{"formula": "Na7LiB4O10", "sg": "P1", "xc": "PBE", "average electron effective mass [m0]": 0.54}
{"formula": "ScB₅N₆", "sg": "Cm", "xc": "LAK", "orientationally averaged effective hole mass (harmonic average) [m0]": 2.140}
{"formula": "Co₆MoTa", "sg": "P6̄m2", "case": "pressurized to 2.5 GPa", "xc": "EAM (force field)", "atomic volume [Å³ per atom]": 12}
{"formula": "Sc4Se3Te3", "sg": "C2/m", "xc": "rev-vdW-DF2", "enthalpy of formation [eV/atom]": -1.4}